Task: estimate the MACE-MPA-0 (machine-learned potential) result for Y2OTe2 (P-6m2).
Answer: C44 3.44 GPa, isotropic Poisson ratio (VRH) 0.440, longitudinal acoustic velocity (polycrystalline average) 3.299 km s⁻¹, S-wave velocity of the polycrystalline material 1.077 km s⁻¹ and Debye temperature from elastic wave velocities 120.5 K

In the lab, unstrained PbF2 (CaF2 type, Fm-3m) shows a band gap of 5.0 eV (approximate).
Task: estimate the B3LYP result for lead fluoride (P212121) (+2.25% shear deformation between [100] and [010]).
Answer: calculated E_g^dir 6.013 eV

Q: What does MACE-MPA-0 (machine-learned potential) give for a sheet of PdBr2?
A: The mean in-plane stiffness (2D Young's modulus) is 26.76 N/m.

Q: What does LDA give for MgCdZn2O4 (P3m1)?
A: The length of lattice vector a is 3.272 Å, the cell length c is 10.73 Å, the D_calc is 5.533 g cm⁻³, the average nearest-neighbor distance is 1.968 Å, the shortest bond length from O to its first coordination sphere is 1.936 Å and the maximum distance from O to its first-shell neighbors is 2.182 Å.

Q: What does r²SCAN give for Y3InN4 (R-3m) (-2.4% uniaxial strain along [0001])?
A: The calculated E_g^dir is 1.940 eV.

Task: estimate the GGA-PBEsol result for HfNb3Si3Ge (Pm) (uniaxial [010] strain of +0.5%).
Answer: volume 15.9 A^3/atom

Experimentally, unstrained WS2 (2H, P63/mmc) has a band gap of 1.35 eV (bulk).
Task: estimate the r²SCAN result for tungsten disulfide (P63/mmc) ((0001) plane strained biaxially by +1.5%).
Answer: calculated energy gap 0.95 eV

Task: estimate the GGA-PBEsol result for Sr2ZnN2 (I4/mmm) (on the lattice of Ca2ZnN2).
Answer: average nearest-neighbor distance 2.066 Å and average Sr-site bond length (5 nearest neighbors) 2.510 Å